First-principles data

Compound; System; Theory; Remark; Binding energy (positive if bound) relative to a free H atom and a free OH radical (charge 0 before and after) [eV]; Binding energy (positive if bound) relative to a free H atom and a free OH radical (Fermi level at the VBM of Si) [eV]; Binding energy (positive if bound) relative to a free H atom and a free OH radical (Fermi level at mid-gap of Si) [eV]; Binding energy (positive if bound) relative to a free H atom and a free OH radical (Fermi level at the CBM of Si) [eV]
regular Si-Si bond with added H and OH near the interface of SiO2 on Si(001); 0.2 angstroms inside the SiO2 (amorphous) from interface 2; DFT-r2SCAN; "one site in one model; a lower structure may be missing; its depth differs with its charge; not checked against measurements"; 5.68; 5.68; 5.68; 5.68